Calculations on a Pb-for-In substitution (Pb_In) (next to 2 As and 2 Sb) in monoclinic Al3As4In3Sb2 [Cm, no. 8] (on 1 of 9 sublattice sites) with hybrid DFT (HSE06) (remark: doubtful: it includes the strain energy of another functional's geometry) yield a substitution energy E_sub of 1.53 eV.
Calculations on the (100) face of orthorhombic Cd2HgSe2Te [Imm2, no. 44] (11.0 Å thick film) with DFT (PBEsol) yield a surface energy σ of 0.26 J m-2.
With hybrid DFT (HSE06), we obtain for the (101) surface of La5Ag4Cu [P4/mmm] (14.5 Å film) a density of states within about 0.2 eV of the Fermi energy of 0.710 states/eV per atom.
With hybrid DFT (HSE06), we obtain for the (001) face of cubic SbSe8V4 [F-43m, no. 216] (15.3 Å thick film) a magnetization M of 0.60 μB per atom.
With HSEsol, we obtain for P substituting for S (site 1 of 3) in a sheet of FeNb2S6 (1 in 18) (remark: doubtful: this k-mesh is coarse for a metal) a work function Φ of 5.74 eV.
Calculations on a Cr-for-W substitution (Cr_W) (site 2 of 3) in orthorhombic MoNbW6 [Cmmm, no. 65] (on 1 of 24 sublattice sites) with DFT (PBEsol) yield a density of states within about 0.4 eV of the Fermi energy of 0.449 states/eV per atom.
Calculations on tetragonal AsCaNNi [P4/nmm, no. 129] with rVV10 yield a density of states within about 0.2 eV of the Fermi energy of 0.436 states/eV per atom.
With DFT (r2SCAN), we obtain for the (10-11) surface of PdAu2 [R-3m] (3.7 Å film) a density of states within about 0.2 eV of the Fermi energy of 0.615 states/eV per atom.
With hybrid DFT (HSE06), we obtain for the (100) surface of SrLa4Se5 [I4/mmm] (8.5 Å film) (remark: doubtful: it includes the strain energy of another functional's geometry) a surface energy σ of 0.88 J m-2.
Calculations on monoclinic NbS3Te3W2 [Cm, no. 8] with HSE06+D3(BJ) (remark: doubtful: it includes the strain energy of another functional's geometry) yield a formation energy of -0.63 eV per atom.
Calculations on a Cr-for-In substitution (Cr_In) in corundum-type In2S3 (on 1 of 12 sublattice sites) with N12 yield a substitution energy E_sub of 0.11 eV.
With DFT (PBEsol), we obtain for orthorhombic HfS8TiZr2 [C222, no. 21] a formation energy of -1.41 eV per atom.
Calculations on a Cu-for-Mn substitution (Cu_Mn) in tetragonal MnRh2Ti [P4/mmm, no. 123] (on 1 of 8 sublattice sites) with DFT (r2SCAN) yield a substitution energy E_sub of 0.77 eV.
Calculations on a neutral Sb vacancy in InGa2AlSb4 [I-42m] (32-atom cell) with hybrid DFT (HSE06) yield a computed electronic gap between occupied and empty levels of 0.000 eV.
Calculations on a neutral missing Pb atom (v_Pb) (site 3 of 4) in triclinic Pb7Se8Sn [P-1, no. 2] (32-site supercell) with DFT (r2SCAN) yield an average outward displacement of the defect's nearest neighbors of 0.133 angstrom and a maximum host-atom displacement of 0.305 angstrom.
With hybrid DFT (HSE06), we obtain for a neutral missing Mo atom (v_Mo) in orthorhombic Mo2Se8TiW [Imm2, no. 44] (24-atom supercell, referenced to the pure elements) (remark: doubtful: it includes the strain energy of another functional's geometry) an E_f of 5.47 eV.